First-principles data

[r²SCAN] La27RhPt17 (P1, triclinic): bulk modulus K = 63 GPa
[RPBE] (11-21) Ca3Au2Cd3 surface (P-62m, hexagonal) (remark: relaxed again to a volume 8% larger than its try's): C adsorption energy (RPBE) = 3.96 eV